Simulation summary

[r²SCAN] Al4AsSb3 [Amm2], at 3 GPa: lowest optical phonon at the zone centre (negative if imaginary) = 49.12 cm⁻¹, mean lattice thermal conductivity at 300 K = 40.20 W/(m K), mean lattice thermal conductivity at 300 K with a single isotope of each element = 41.05 W/(m K)